Computed values

According to rVV10, triclinic C44H34N2S6 (P-1, no. 2) (remark: without LO-TO splitting) has a highest Γ-point phonon frequency of 3168 cm-1.

At the GGA-PBEsol level, monoclinic Ru2La3Ge3 (C2/m, no. 12) (remark: without LO-TO splitting) shows a highest Γ-point phonon frequency of 286 cm-1.